Crystal  Symmetry  Case  Theory  Formation energy from the elements [eV atom⁻¹]
tetragonal scheelite VBiO4  I41/a  -  TM  -2.05
tetragonal YLiMg2  P4/mmm  superlattice with 4/4 periodicity  MACE-MPA-0 (machine-learned potential)  -0.07